Computed values

alpha-Al2O3 (space group R-3c), Ti on Al's site next to Zn on Al's site by HSE06 -> binding energy (positive if they attract) (Fermi level at the valence band's top) -0.22 eV, binding energy (positive if they attract) (Fermi level at mid-gap) 0.69 eV, binding energy (positive if they attract) (Fermi level at the conduction band's bottom) -0.44 eV, binding energy (positive if they attract) (between neutral defects) 3.74 eV
wurtzite GaN (space group #186), nearest-neighbor Mn(Ga)–Liᵢ pair by r2SCAN -> binding energy (positive if they attract) (Mn_Ga(+1) + Li_i(+1) → Mn_Ga–Li_i(+2)) -0.28 eV, binding energy (positive if they attract) (Mn_Ga(0) + Li_i(+1) → Mn_Ga–Li_i(+1)) 0.15 eV, binding energy (positive if they attract) (Mn_Ga(-1) + Li_i(+1) → Mn_Ga–Li_i(0)) 0.65 eV
HfO2 (space group Pca21), F on O's site next to Ti on Hf's site by PBE0 -> binding energy (positive if they attract) (F_O(+1) + Ti_Hf(+1) → F_O–Ti_Hf(+2)) 0.18 eV, binding energy (positive if they attract) (F_O(+1) + Ti_Hf(0) → F_O–Ti_Hf(+1)) 0.18 eV, binding energy (positive if they attract) (F_O(+1) + Ti_Hf(-1) → F_O–Ti_Hf(0)) 0.54 eV, binding energy (positive if they attract) (F_O(+1) + Ti_Hf(-2) → F_O–Ti_Hf(-1)) 0.86 eV
low quartz (SiO₂), nearest-neighbor Hf(Si)–S(O) pair by HSE06 (remark: some electrons of Hf_Si–S_O(-2) may be the host's own; the host may rearrange around Hf_Si–S_O(-2)) -> binding energy (positive if they attract) (Fermi level at the conduction band's bottom) 1.54 eV
diamond cubic Si (space group Fd-3m), Ga on Si's site next to In on Si's site by HSE06 -> binding energy (positive if they attract) (Ga_Si(-1) + In_Si(0) + h⁺ → Ga_Si–In_Si(0)) 0.98 eV, binding energy (positive if they attract) (Ga_Si(-1) + In_Si(0) → Ga_Si–In_Si(-1)) 0.33 eV, binding energy (positive if they attract) (Ga_Si(-1) + In_Si(-1) → Ga_Si–In_Si(-2)) -0.63 eV
ZB GaAs, nearest-neighbor As(Ga)–Si(Ga) pair by HSE06 -> binding energy (positive if they attract) (As_Ga(+2) + Si_Ga(+1) → As_Ga–Si_Ga(+3)) -0.56 eV, binding energy (positive if they attract) (As_Ga(+1) + Si_Ga(+1) → As_Ga–Si_Ga(+2)) -0.23 eV, binding energy (positive if they attract) (As_Ga(0) + Si_Ga(+1) → As_Ga–Si_Ga(+1)) 0.12 eV
anatase TiO₂ (space group #141), nearest-neighbor F(O)–V(Ti) pair by HSE06 -> binding energy (positive if they attract) (F_O(+1) + v_Ti(-4) → F_O–v_Ti(-3)) 0.77 eV
molybdenite (MoS₂) (space group #194), nearest-neighbor Cl(S)–O(S) pair by HSE06 -> binding energy (positive if they attract) (Fermi level at the valence band's top) 0.09 eV, binding energy (positive if they attract) (Fermi level at mid-gap) 0.09 eV, binding energy (positive if they attract) (Fermi level at the conduction band's bottom) 0.17 eV, binding energy (positive if they attract) (between neutral defects) 0.17 eV